Calculated properties

W(110) (clean surface), HfCl4 adsorbed, at a gas pressure of 10 Pa, in a 1.13 nm² simulation cell; transition-state theory on r²SCAN+rVV10; common logarithm of the fraction of sites occupied by the intact molecule at equilibrium at 250 °C, disregarding reactions 0.0
non-crystalline Si3N4 with 4.3 surface NH2 and 4.3 surface NH per square nanometer, reaction [C4H11O3Si]* + Mo(CO)6 → [C4H11O3Si]Mo(CO)5* + CO at a full inhibitor layer of butyltrihydroxysilane (bound by Si(nBu)(OH)3 + NH2* → SiC4H11O3* + NH3; 3.4 per nm²), less one molecule per cell,, A = 1.16 nm² per cell; r²SCAN+rVV10 (remark: not checked against measurements; its edge-sharing tetrahedra may be unusually reactive; one patch of a glass that a learned potential made; the reference layer relaxed to a lower form; the slab has a lower form); reaction energy before product desorption, relative to the separated reactants 0.10 eV
Cl in the core of the Σ13 (510)[001] STGB in FCC Cu, on Cu sites, solute coverage 1.02 atoms/nm²; r²SCAN + Landauer transport (remark: this method missed its lab check on pure metals' clean boundaries; may not be converged); change in specific resistance relative to the clean grain boundary 0.137 fΩ m²; ASR (area-specific resistance) 0.249 fΩ m²; mean reflection coefficient for electrons 21.9 %; Landauer conductance per unit cross-sectional area 0.8814 ×10¹⁵ S/m²
Zr5CdPb3 (space group P63/mcm), r2SCAN structure; GGA-PBEsol; ρλ along the a axis at constant λ 43.9 ×10⁻¹⁶ Ω m²; product of bulk resistivity and electron mean free path for current along c, with constant mean free path 11.5 ×10⁻¹⁶ Ω m²; ratio λ/⟨σ⟩ of mean free path to direction-averaged conductivity (constant λ) 22.7 ×10⁻¹⁶ Ω m²
NH2NH(ads) → NHNH(ads) + H(ads) on the Ni(111) surface; harmonic transition-state theory on RPBE//rev-vdW-DF2; log10 k_fwd (s⁻¹) at 200 °C 1.7; log10 k_fwd (s⁻¹) at 300 °C 3.8; log10 k_fwd (s⁻¹) at 400 °C 5.3; log10 of the reverse rate constant in s⁻¹ at 300 °C, per site at unit coverages 4.6
amorphous InGaZnO4, H atom (neighbours Zn at 1.65 Å (which has 3 O), In at 2.02 Å (5 O); nearest O at 2.51 and 2.53 Å; H at 1.91 Å) with the most spin in its sphere at an O vacancy holding two H (charge +1; as two H on metals; the missing O was bonded to 3 In and 1 Zn; nearest metals Zn at 1.7 Å, In at 2.3 Å, In at 2.3 Å, In at 2.5 Å and Zn at 3.0 Å); r²SCAN (remark: a learned potential made the glass; the structure isn't a minimum in HSE06; this form is never the stable one in HSE06); integrated s spin density within the atom's PAW sphere 0.163 electrons
the gas-phase reaction Ni(C2H4)(CO)3 → Ni(CO)3 + C2H4; CCSD(T)//PBE0-D3(BJ); bond dissociation energy at 298 K (as an enthalpy) 85.5 kJ/mol
ceria (CeO2) (space group Fm-3m), interstitial W; DD-RSH-CAM (remark: a lower state may be missing; spin-orbit coupling matters here, and is left out; less sure for a partly filled d or f shell; r2SCAN misplaces the host's 4f levels; a charge may not be stable; this method missed its lab check); charge-state transition level (+4/+5) referenced to the VBM 2.15 eV; charge-state transition level (+4/+5) under the CBM 2.98 eV; charge-state transition level (+3/+4) referenced to the VBM 2.64 eV; charge-state transition level (+3/+4) under the CBM 2.49 eV; charge-state transition level (+2/+3) referenced to the VBM 2.67 eV; charge-state transition level (+2/+3) under the CBM 2.47 eV
aqueous conversion of [MoO3(C2H3O2)]⁻ (tetrahedral, singlet, ligand bound by 1 carboxyl O) to [MoO3(C2H3O2)(H2O)]⁻ (octahedral, singlet, ligand bound by 2 carboxyl O), balanced by liquid water; ligand, in any protonation state: acetate; PBE0-D3(BJ)/SMD//B3LYP-D4 with no outer waters (remark: not checked against measurements); standard Gibbs energy change at 25 °C 16.0 kJ/mol
silicon (space group Fd-3m, No. 227), Ti dopant on the Si lattice site at the Shockley partial with 30° between its line and Burgers vector, Burgers vector 1/6⟨112⟩, line along ⟨110⟩, glide plane (111), core structure: glide set, with its core atoms paired along the line, one defect per 15.4 Å of line; r²SCAN (remark: this method missed its lab check); segregation energy to the dislocation for charge state 0, sign chosen so that positive means attraction 1.01 eV
hydroxylated monoclinic HfO2(001) with 7.6 bridging OH/nm², reaction O-H* + Si2Cl6 → O-Si(SiCl3)Cl2* + HCl (first ligand exchange; SiCl3 = trichlorosilyl), A = 1.06 nm² per surface cell; transition-state theory on ωB97M-V//r²SCAN+rVV10 (remark: r2SCAN+rVV10 missed its lab check on barriers; a higher saddle may lie on the way; a lower path may exist); log10 of the surface reaction rate constant in s⁻¹, starting from the adsorbed state, at 100 °C -13.2; log10 of the surface reaction rate constant in s⁻¹, starting from the adsorbed state, at 200 °C -7.6; log10 of the surface reaction rate constant in s⁻¹, starting from the adsorbed state, at 300 °C -4.0; log10 of the surface reaction rate constant in s⁻¹, starting from the adsorbed state, at 400 °C -1.4
substitutional N on one Si site 5.6 Å below the Si-terminated ZrSi2(021) surface, axes c < a < b; rev-vdW-DF2; height of the nitrogen atom over the uppermost atoms of the pristine surface -6.03 Å; distance of N from the ideal lattice position 0.45 Å; distance from the nitrogen atom to its nearest silicon neighbor 1.92 Å; distance from the nitrogen atom to its nearest zirconium neighbor 2.32 Å; QTAIM charge of N -1.64 e; maximum host-atom displacement 0.29 Å
wurtzite gallium(III) nitride, defect pair of a N vacancy and a Fe atom occupying a Ga lattice site, charge +1, spin 5/2, about Cs symmetry, nucleus: Ga with 3 N at 1.93 to 1.94 Å, 3.21 Å from the atom with the most spin, mean of 2 alike; r²SCAN on HSE06 geometries; ⁶⁹Ga quadrupolar coupling constant CQ 47.3 MHz; net unpaired spin inside the atomic Voronoi polyhedron 0.051 electrons
TeF⁺ formation from gas-phase TeF2 (e⁻ + TeF2 → TeF⁺ + F + 2e⁻); r²SCAN-D4//ωB97X-D3(BJ) (remark: not checked against measurements); thermochemical threshold Eth(0 K) 12.76 eV
Hf0.5Zr0.5O2:Ti (Pca2₁, Ti on 6.25% of cation sites), ε = 0% (biaxial), (001) film, Hf15Zr15Ti2O64 SQS supercell, uniform P reversal, spacer and polar layers trading places; HSE06 on r²SCAN+rVV10 geometries; calculated energy band gap (at the transition state) 4.90 eV
gas-phase reaction AlHMe2 → AlMe + CH4; PBE0-D3(BJ); magnitude of the imaginary frequency at the transition state 1319 1/cm; dTS(Al-H), breaking bond 1.582 Å; dTS(Al-C), breaking bond 2.235 Å; RTS(C-H) for bond formation 1.707 Å
elementary step BF2* → BF* + F* on B-covered Mo(321) with 23.4 preadsorbed B atoms per nm², in-plane cell area 1.11 nm²; rev-vdW-DF2 (remark: the layer has a lower arrangement that the search missed; the barrier may be too high, as the path starts above the reactants' lowest state; the surface itself rearranges; the layer rearranges into a lower form than its reference); dTS(B-F), breaking bond 2.08 Å; transition-state imaginary-mode wavenumber with immobile slab atoms, sign dropped 239 1/cm; q_Bader(ads) at the TS -0.53 e; zero-point energy contribution to the forward activation barrier -0.05 eV
unsupported 6-cation-layer slab model of the rutile (P42/mnm) GeO2 (110) surface, unpassivated; one-shot HSE06 on r²SCAN+rVV10 orbitals and geometries (remark: not checked against measurements; the k-mesh can miss a band edge); energy from the valence band maximum to the vacuum level (average of both surfaces) 9.09 eV; electron affinity χ (two-surface average) 5.75 eV; calculated energy band gap (counting any surface states) 3.34 eV
wz-GaN:Zn,Zr with 8.33% Zn and 8.33% Zr as percentages of all cation sites, (0001) epitaxial film, -2% biaxial strain, alloy modeled by one Ga40Zn4Zr4N48 SQS; LDA (remark: not checked against measurements); low-frequency dielectric constant for E ⊥ c, clamped cell 10.24; static dielectric tensor component ε33 at fixed strain 12.37
isolated system of one neutral magnesium atom and one neutral calcium atom, pair energy minus the sum of the isolated-atom energies, lowest state found; scalar-relativistic r²SCAN (remark: not checked against measurements); E_int at R = 1.5 Å 12.64 eV; E_int at R = 1.6 Å 9.423 eV; E_int at R = 1.8 Å 5.656 eV; E_int at R = 2 Å 3.656 eV; E_int at R = 2.2 Å 2.458 eV; E_int at R = 2.4 Å 1.486 eV
gas-phase reaction Al(hfac)(CH3)2 → Al(CF2C(O)CHC(CF3)O)(CH3) + CH3F, hfac: hexafluoroacetylacetonate; r²SCAN-D4//PBE0-D3(BJ) (remark: not checked against measurements); ΔHr(T = 298 K) 154.5 kJ/mol
gaseous Ru(Me-amd)(CO)⁻, triplet, anion of: carbonyl(N,N'-dimethylacetamidinato)ruthenium; ωB97X-D3(BJ); smallest ruthenium–nitrogen internuclear separation (central atom to ligand) 2.220 Å; largest Ru–N separation between centre and ligand 2.226 Å; central atom–ligand distance d(Ru–C) 1.800 Å; θ_min(C–Ru–N) 117 degrees; ∠(C–Ru–N)_max 176 degrees; angle N-Ru-N 60 degrees
the gas-phase dissociative electron attachment e⁻ + RuO2Br2 → RuOBr2⁻ + O; B2GP-PLYP-D3(BJ)//ωB97X-D3(BJ) (remark: not checked against measurements); thermochemical threshold Eth(0 K) 1.51 eV
ligand-exchange pathway from MoO2F2 + Al(C2H5)3 to MoO2(C2H5)F + Al(C2H5)2F in the gas phase; ωB97M-V//ωB97X-D3(BJ) (remark: not checked against measurements); ΔHr(T = 298 K) -88.4 kJ/mol; reaction free energy ΔG at 100 °C and 1 bar -96.2 kJ/mol; reaction free energy ΔG at 200 °C and 1 bar -98.4 kJ/mol; reaction free energy ΔG at 300 °C and 1 bar -100.7 kJ/mol; reaction free energy ΔG at 400 °C and 1 bar -103.0 kJ/mol
[Cd(H2O)7]²⁺ + C2H2N3⁻ = [Cd(C2H2N3)(H2O)5]⁺ + 2 H2O (aqueous), ligand, in any protonation state: 1,2,4-triazole; PBE0-D3(BJ)/SMD//B3LYP-D4 with no outer waters (remark: the same calculation in ωB97M-V/SMD missed its lab check; the method's mean absolute error on like measurements is 8.8 log units); lg K for complex formation at 25 °C 11.4
gas-phase electron-impact dissociative ionization e + H3PO4 → PO(OH)2⁺ + OH + 2e, parent molecule: phosphoric acid; ωB97M-V//ωB97X-D3(BJ) (remark: not checked against measurements); thermochemical threshold Eth(0 K) 13.19 eV
clean Si(001)-2x1, one subsurface P just under the site, reaction AsH3(g) → AsH2* + H* (dissociative adsorption) at the two atoms of one dimer (bare Si and bare Si), A = 2.36 nm² per surface cell; transition-state theory on r²SCAN+rVV10 (remark: this method missed its lab check on barriers; a lower path may exist; the adsorbed state is at another site); log10 of the surface reaction rate constant in s⁻¹, starting from the adsorbed state, at 400 °C 8.4; log10 of the surface reaction rate constant in s⁻¹, starting from the adsorbed state, at 600 °C 9.3; log10 of the surface reaction rate constant in s⁻¹, starting from the adsorbed state, at 800 °C 9.8; log10 of the surface reaction rate constant in s⁻¹, starting from the adsorbed state, at 1000 °C 10.2
wurtzite Al0.75Sc0.25N doped with 8.33% B on the cation sites, (0001) epitaxial film, 0% biaxial strain, alloy modeled by one Al32Sc12B4N48 SQS; r²SCAN (remark: the same calculation in r2SCAN+rVV10 missed its lab check); ε∞,⊥ 4.87; out-of-plane optical dielectric constant (parallel to c) 5.07
amorphous In-Ga-Zn oxide (In:Ga:Zn = 4:2:3), Ga atom (bonded to 4 O; to 5 O without the defect; 3.07 Å from the defect) at interstitial H (charge -1; as H on metal; nearest metals In at 1.7 Å, In at 2.1 Å, Zn at 2.9 Å, Ga at 3.0 Å and In at 3.1 Å); LAK on r²SCAN geometries (remark: such values missed their lab check; a learned potential made the glass; usually not the lowest form at this charge); gallium-71 quadrupolar coupling C_Q -19.2 MHz
isolated system of one neutral bromine atom and one neutral antimony atom, pair energy minus the sum of the isolated-atom energies, lowest state found; scalar-relativistic ωB97M-V (remark: not checked against measurements); E_int at R = 1.3 Å 62.39 eV; E_int at R = 1.4 Å 41.61 eV; E_int at R = 1.5 Å 27.20 eV; E_int at R = 1.6 Å 17.18 eV; E_int at R = 1.8 Å 5.532 eV; E_int at R = 2 Å 0.216 eV
carbon (space group Fd-3m, No. 227), substitutional Hg, total magnetic moment 3 μB for q = +1 and 2 μB for q = 0; r²SCAN (remark: the spin is unsure; such values missed their lab check); luminescence band width at 0 K for capture of a hole by the defect with charge 0 0.19 eV
oxygen-transfer redox reaction MoO2Br2(g) + CO(g) → MoOBr2(g) + CO2(g); ωB97X-D3(BJ); ΔS‡(298 K, 1 bar) relative to separated reactants on the singlet surface -149.8 J/(mol K); zero-point energy of the singlet transition state relative to the separated reactants 5.5 kJ/mol